single Cu adatom at an A-type step on Cu(111) with 50% Ti in the edge row, at every other site by r2SCAN+rVV10 (remark: this method missed its lab check on barriers; the added element's arrangement is assumed) -> hopping barrier on the upper terrace 0.044 eV, hopping barrier along the step's foot 0.436 eV, barrier for descending the step by a hop, from its upper edge 0.536 eV, Ehrlich-Schwoebel barrier by a hop (descent saddle less terrace saddle) 0.291 eV, barrier for descending the step by exchange, from its upper edge 0.192 eV, Ehrlich-Schwoebel barrier by exchange (descent saddle less terrace saddle) -0.053 eV